Simulation summary

Al4Ni2ZnZr (space group No. 139); the RPA on formation and cohesion (on r²SCAN's orbitals) (remark: from hcp Zr); formation energy by the RPA: -0.55 eV per atom
LaAu (space group Pm-3m); the RPA on formation and cohesion (on r²SCAN's orbitals); formation energy by the RPA: -0.693 eV per atom
As2Cd2Sr (space group No. 164); the RPA on formation and cohesion (on r²SCAN's orbitals) (remark: from grey As); formation energy by the RPA: -0.74 eV per atom
PtY2Zn (space group No. 11); the RPA on formation and cohesion (on r²SCAN's orbitals); formation energy by the RPA: -0.855 eV per atom; cohesive energy by the RPA: 4.66 eV per atom
As2Fe4Hf (space group No. 136); the RPA on formation and cohesion (on r²SCAN's orbitals) (remark: from grey As); formation energy by the RPA: -0.319 eV per atom
C15 ZrZn2 (space group Fd-3m); the RPA on formation and cohesion (on r²SCAN's orbitals) (remark: from hcp Zr); formation energy by the RPA: -0.28 eV per atom; vs lab value: formation enthalpy -148 kJ/mol, or -0.512 eV/atom (298 K)
F2O2Sr2 (space group No. 12); the RPA on formation and cohesion (on r²SCAN's orbitals); formation energy by the RPA: -3.15 eV per atom; cohesive energy by the RPA: 4.72 eV per atom
CuGaSSe (space group No. 24); the RPA on formation and cohesion (on r²SCAN's orbitals); formation energy by the RPA: -0.68 eV per atom; cohesive energy by the RPA: 3.45 eV per atom
LiBeBO3 (space group P-1); the RPA on formation and cohesion (on r²SCAN's orbitals); formation energy by the RPA: -2.75 eV per atom; cohesive energy by the RPA: 5.68 eV per atom
hematite (Fe2O3); the RPA on formation and cohesion (on r²SCAN's orbitals); formation energy by the RPA: -1.70 eV per atom; cohesive energy by the RPA: 4.86 eV per atom; vs lab value: formation enthalpy -825 kJ/mol, or -1.71 eV/atom (dehydrated at 400 C), cohesive energy 5.04 eV per atom (heats of formation)
rock-salt TiC (space group Fm-3m); the RPA on formation and cohesion (on r²SCAN's orbitals) (remark: from hcp Ti); formation energy by the RPA: -0.91 eV per atom; vs lab value: formation enthalpy -184.5 kJ/mol (298.15 K)
HgP (space group No. 12); the RPA on formation and cohesion (on r²SCAN's orbitals); formation energy by the RPA: 0.12 eV per atom; cohesive energy by the RPA: 1.75 eV per atom
HfRu2Ti (space group No. 123); the RPA on formation and cohesion (on r²SCAN's orbitals) (remark: from hcp Ti); formation energy by the RPA: -0.779 eV per atom
Al5Co2Ta (space group No. 139); the RPA on formation and cohesion (on r²SCAN's orbitals) (remark: from ferromagnetic hcp Co); formation energy by the RPA: -0.421 eV per atom
LaScSi (space group No. 139); the RPA on formation and cohesion (on r²SCAN's orbitals); formation energy by the RPA: -0.63 eV per atom
CaMg2As2 (space group P-3m1); the RPA on formation and cohesion (on r²SCAN's orbitals) (remark: from grey As); formation energy by the RPA: -1.11 eV per atom
C4H4N2 (space group Pnnm); the RPA on formation and cohesion (on r²SCAN's orbitals); formation energy by the RPA: 0.11 eV per atom; cohesive energy by the RPA: 4.61 eV per atom
Ga2Mo (space group No. 70); the RPA on formation and cohesion (on r²SCAN's orbitals); formation energy by the RPA: -0.15 eV per atom; cohesive energy by the RPA: 4.08 eV per atom
GeO6Si2 (space group No. 5); the RPA on formation and cohesion (on r²SCAN's orbitals); formation energy by the RPA: -2.64 eV per atom; cohesive energy by the RPA: 5.70 eV per atom
NaMgSb (space group P4/nmm); the RPA on formation and cohesion (on r²SCAN's orbitals); formation energy by the RPA: -0.67 eV per atom; cohesive energy by the RPA: 2.37 eV per atom
BaN2Si (space group No. 64); the RPA on formation and cohesion (on r²SCAN's orbitals); formation energy by the RPA: -1.29 eV per atom; cohesive energy by the RPA: 5.24 eV per atom
GeIn2MgN4 (space group No. 7); the RPA on formation and cohesion (on r²SCAN's orbitals) (remark: from fcc In); formation energy by the RPA: -0.37 eV per atom
GeZr (space group No. 62); the RPA on formation and cohesion (on r²SCAN's orbitals) (remark: from hcp Zr); formation energy by the RPA: -0.86 eV per atom
Ba2O(OH)2 (space group R-3m); the RPA on formation and cohesion (on r²SCAN's orbitals); formation energy by the RPA: -2.14 eV per atom; cohesive energy by the RPA: 4.37 eV per atom